Computed values

With PBEsol on HSE06 geometries, we obtain for Y at an interstitial site in Si (charge +2, spin 1/2, about C3v symmetry, nucleus: Si with 4 Si at 2.34 to 2.36 Å, 4.58 Å from the atom with the most spin, mean of 3 alike) (remark: rough, as it's sensitive to the k-mesh; the isotropic part lacks core polarization) an isotropic hyperfine interaction with the ²⁹Si nucleus of -11.8 MHz and an anisotropic part b of the silicon-29 hyperfine interaction (where A∥ = a + 2b) of -0.16 MHz.